DFT results

Within DFT-r2SCAN, LaY5Au6 (Cmmm) is found to have a formation energy per atom of -0.89 eV atom⁻¹. YCo2B2C (I4/mmm) was studied in DFT-r2SCAN, where its formation energy per atom equals -0.42 eV atom⁻¹.